Simulation summary

MEAM (force field) run on fcc Co, under uniaxial strain of -0.75% in the [111] direction finished: ΔE vs. the undeformed cell = 0.546 meV/atom, uniaxial stress (+ tensile, − compressive) = -2.111 GPa
SevenNet-l3i5 (machine-learned potential) run on Ge2SiN4 in #11, -1.5% (001) biaxial strain finished: ΔE vs. the undeformed cell = 5.830 meV/atom, ⟨σ∥⟩ (tension positive) = -5.226 GPa
PBEsol run on ZnCdMgO3 in #164, -2% (11-20) biaxial strain finished: ΔE vs. the undeformed cell = 7.985 meV/atom, ⟨σ∥⟩ (tension positive) = -5.769 GPa
PET-OMAD-S (machine-learned potential) run on WVC2 in #187, [1-100]–[0001] shear strain: +6.75% finished: ΔE vs. the undeformed cell = 20.15 meV/atom, stress in shear = 8.520 GPa
PET-OMat-S (machine-learned potential) run on GaAlP2 in P3m1, +1.5% uniaxial strain along [11-20], other dimensions held finished: ΔE vs. the undeformed cell = 2.130 meV/atom, uniaxial stress (+ tensile, − compressive) = 2.149 GPa
MACE-MPA-0 (machine-learned potential) run on Si5CGe4 in R3m, -2% uniaxial strain along [0001] finished: ΔE vs. the undeformed cell = 3.126 meV/atom, uniaxial stress (+ tensile, − compressive) = -2.567 GPa
PET-OMAD-S+D3(BJ) (machine-learned potential) run on Sn3SSe5 in #146, +0.75% (0001) biaxial strain finished: ΔE vs. the undeformed cell = 0.755 meV/atom, ⟨σ∥⟩ (tension positive) = 0.699 GPa
PET-OMAD-S+D3(BJ) (machine-learned potential) run on ordered Mg0.75Zn0.25S in #221, -0.75% (001) biaxial strain finished: ΔE vs. the undeformed cell = 1.193 meV/atom, ⟨σ∥⟩ (tension positive) = -1.562 GPa
PET-OMat-S+D3(BJ) (machine-learned potential) run on stannite SnZnCu2Se4, +2.4% (001) biaxial strain finished: ΔE vs. the undeformed cell = 4.910 meV/atom, ⟨σ∥⟩ (tension positive) = 1.401 GPa
PET-MAD-S 1.6 (machine-learned potential) run on GeSi3C3Sn in #25, under uniaxial strain of +1.5% in the [100] direction finished: ΔE vs. the undeformed cell = 2.631 meV/atom, uniaxial stress (+ tensile, − compressive) = 3.962 GPa
PBEsol run on ordered Hg0.5Zn0.5Se in #156, under uniaxial strain of -2.4% in the [1-100] direction finished: ΔE vs. the undeformed cell = 2.277 meV/atom, uniaxial stress (+ tensile, − compressive) = -1.125 GPa
EAM (force field) run on Mo3W4 in #12, under uniaxial strain of +0.75% in the [001] direction finished: ΔE vs. the undeformed cell = 1.022 meV/atom, uniaxial stress (+ tensile, − compressive) = 2.739 GPa